formula & case & theory & remark & result \\
\hline
amorphous indium gallium zinc oxide with an atomic ratio of In:Ga:Zn = 3:2:1 & Ga atom (bonded to 4 O; to 5 O without the defect; 2.29 Å from the defect) at interstitial H (charge -1; as a hydroxyl; nearest metals Ga at 2.3 Å, In at 2.3 Å, In at 2.6 Å, In at 2.9 Å and Ga at 2.9 Å) & DFT (r2SCAN) & not checked against measurements; a learned potential made the glass; it may ionize in a larger cell; metals trap two of the electrons, and in HSE06 such forms are almost never as stable as charge +1; without the cell's charged background, about 0.2 eV higher per unit of positive charge; with the core hole its sign may differ & Ga 1s BE shift (initial state only) vs. mean Ga BE of the defect-free film -0.04 eV; Ga 1s binding energy shift in the initial-state approximation, relative to the same atom without the defect -0.01 eV \\
amorphous indium gallium zinc oxide with an atomic ratio of In:Ga:Zn = 3:1:1 & Ga atom (bonded to 5 O; 2.58 Å from the defect) at interstitial H (charge +1; as a hydroxyl; nearest metals Zn at 2.2 Å, In at 2.4 Å, In at 2.6 Å, Ga at 2.6 Å and In at 2.9 Å) & DFT (r2SCAN) & such values missed their lab check; a learned potential made the glass & ⁷¹Ga QCC (C_Q) -7.6 MHz; η (EFG) 0.77 \\
N on O's site near the interface of amorphous HfO2 on amorphous InGa3Zn2O8 & 1.9 Å into the amorphous HfO2 from interface 1, at a site bonded to 3 Hf + 1 Zn, Fermi level at the VBM of amorphous InGa3Zn2O8, against N2 molecules and O2 molecules & DFT (r2SCAN) & one site in one model; not checked against measurements & formation energy of the defect with charge q = 0 5.23 eV; formation energy of the defect with charge q = -1 6.59 eV \\
amorphous SiO2 (1.4 free OH per nm²) & reaction Si* + 4 CH3COOH(g) → Si vacancy holding 4 H + Si(CH3COO)4(g) at a top Si atom (originally bonded to 4 O), 1.45 nm² surface cell & rev-vdW-DF2//r2SCAN+rVV10 & r2SCAN+rVV10 missed its lab check on which materials etch; a state may be metastable; another Si also takes a fifth neighbour, which the equation doesn't show; one patch of a glass that a learned potential made; the site is in a strained three-membered ring; the surface is metastable, as it has a lower form & overall reaction energy per atom removed -1.51 eV \\
gaseous CrO2(NH2NH)Cl & - & ωB97X-D3(BJ) & - & dipole moment 6.26 D \\
the gas-phase protolysis SiCl(CH3)3 + CH3CH2OH → SiCl(CH3)2(OCH2CH3) + CH4 & - & ωB97X-D3(BJ) & - & ΔS of reaction at 1 bar and 298 K -17.3 J/(mol K); ΔZPE of reaction -1.9 kJ/mol \\
amorphous In-Ga-Zn oxide (In:Ga:Zn = 1:3:6) & O atom (bonded to 4 Zn; 2.88 Å from the defect) at an O vacancy (charge +2; the missing O was bonded to 1 Ga and 3 Zn; nearest metals Zn at 2.0 Å, Zn at 2.5 Å, Zn at 2.8 Å, Zn at 2.8 Å and Ga at 3.0 Å) & DFT (r2SCAN) & not checked against measurements; a learned potential made the glass; includes a lasting rearrangement of the glass; without the cell's charged background, about 0.2 eV higher per unit of positive charge; with the core hole its sign may differ & O 1s BE shift (initial state only) vs. mean O BE of the defect-free film 0.02 eV; O 1s binding energy shift in the initial-state approximation, relative to the same atom without the defect 0.19 eV \\
AlN (aluminum nitride) & Li–Sc defect pair (Li_Al–Sc_Al), charge 0, spin 1, about Cs symmetry, nucleus: N with 3 Al at 1.88 to 1.91 Å and 1 Li at 2.16 Å, with the most spin, mean of 2 alike & hybrid DFT (HSE06) & - & local p-channel spin population (PAW-sphere projection) 0.480 electrons \\
clean (001) face of ZrO2 in the monoclinic phase & surface Zr atom (bonded to 6 O, and to S of the adsorbate; 1.1 Å below the adsorbate-free surface's top heavy atom) beside reacted EtSH (split into C2H5S (on Zr) and H (on O)), at a coverage of 0.93/nm² & PBEsol ΔSCF on r2SCAN+rVV10 geometries & its lab check passed, but had no case like this; the surface is metastable, as it has a lower form; its calibration, in a metal, may not carry over; other products may be lower; less sure for a transition metal in a compound & Zr 3d5/2 BE (vs. E_vac of the adsorbate-free surface, one-point calibration to experiment) 187.01 eV \\
Mg/Hf co-substituted wurtzite-type AlN with cation fractions x_Mg = 25% and x_Hf = 25% and the dopants successively filling adjacent cation planes normal to [0001] & Al24Mg12Hf12N48 cell at its equilibrium lattice parameters & DFT (LDA) & the same calculation in r2SCAN+rVV10 missed its lab check & in-plane optical dielectric constant (perpendicular to c) 5.52; extraordinary component of the high-frequency dielectric tensor, E ∥ c 5.58 \\
Ge(110) with a single hydrogen atom chemisorbed on each first-layer germanium atom & etch step (*Ge)(*GeH)2GeI + HI(g) → (*GeH)2GeI2 + *GeH (HI breaking the Ge-Ge back bond), 1.36 nm² surface cell & HSE06-D3(BJ)//r2SCAN+rVV10 & not checked against measurements; other bonds change too & ΔE (separated reactants → product) -0.28 eV \\
CH3 adsorbed on the PF3-precovered Si-terminated CoSi2(111) surface (1.8 PF3/nm²) & surface cell area 1.12 nm² & rev-vdW-DF2 & this method missed its lab check on clean surfaces & surface binding energy of the adsorbate, Eb (negative if bound) -2.32 eV; E_ads − E_ads(clean surface), positive if weaker 0.03 eV \\